Computed values

We ran HSE06 on r²SCAN geometries on an In atom (bonded to 4 O and 1 H; to 5 O without the defect; 1.84 Å from the defect) at an O vacancy holding two H (charge 0; as two H on metals; the missing O was bonded to 2 In, 1 Ga and 1 Zn; nearest metals In at 2.1 Å, Zn at 2.2 Å, Ga at 2.3 Å, In at 2.6 Å and Zn at 3.0 Å) in am-InGaZnO4 (remark: such values missed their lab check, which had only other elements; a learned potential made the glass) and found that its ¹¹⁵In NMR quadrupolar coupling parameter C_Q is -270 MHz.
We ran PBE0-D3(BJ)//ωB97X-D3(BJ) on the dissociation of an isolated WO2Br molecule into WOBr and O⁻ upon capture of a free electron (remark: not checked against measurements) and found that its thermochemical threshold at 0 K is 5.56 eV.
We ran RPBE on r²SCAN+rVV10 geometries on Cs/1H-WS2 monolayer with one upper-face S monovacancy (one Cs atom, no substrate) (remark: the same calculation in r2SCAN+rVV10 missed its lab check) and found that its E_bind at the most favourable binding site, free-atom reference, positive when bound is 2.02 eV, its energy at the top of the pass-through barrier, relative to the atom far from the sheet is 11.67 eV, its energy at the global minimum site vs. adatom on the pristine sheet is -1.13 eV and its energy at the top of the pass-through path measured from the adatom state on the pristine monolayer is 12.56 eV.
When a Si atom (bonded to 1 O at 1.65 Å and 3 Si at 2.34 to 2.38 Å; 5.0 Å from the defect's centre; 2.3 Å into the Si from the interface) at interstitial H (charge 0; spin moment 1 μB; 0.4 Å into the Si from the interface) in a stack of Si4O5N2 on Si(001) is calculated with PBEsol ΔSCF on HSE06 geometries (remark: atoms' shifts narrowly missed their lab check; one small model of the interface; the mean of any spin-split line; the frozen core made Si's shifts 12% too large in test molecules), the Si 2p CLS vs. the average BE inside defect-free Si is 0.45 eV.